{"compound": "KSrPuBr6", "space_group": "P-31c", "method": "r2SCAN+U", "J_s [T]": 0.16}
{"compound": "Cu3CoCr8Se16", "space_group": "P-4m2", "method": "r²SCAN", "J_s [T]": 0.40, "spin polarization at E_F [%]": 53}
{"compound": "SrRhV2O8", "space_group": "P-3m1", "method": "r²SCAN", "J_s [T]": 0.066, "spin polarization at E_F [%]": -100}
{"compound": "BiPa3S8", "space_group": "R-3m", "method": "r2SCAN+rVV10", "J_s [T]": 0.008, "spin polarization at E_F [%]": -19}
{"compound": "La4Sb2N", "space_group": "I4/mmm", "method": "r2SCAN+rVV10", "J_s [T]": 0.11, "spin polarization at E_F [%]": -22}
{"compound": "Cu2AlF6", "space_group": "Pnnm", "method": "r2SCAN+U", "J_s [T]": 0.11}
{"compound": "A-site-ordered perovskite Cu3Mn4ThO12", "method": "r2SCAN+U", "J_s [T]": 0.64, "spin polarization at E_F [%]": 100, "experimental value": "saturation moment per atom 0.45 μB"}
{"compound": "Ba4GaO", "space_group": "Pmn21", "method": "r²SCAN", "J_s [T]": 0.055, "spin polarization at E_F [%]": 60}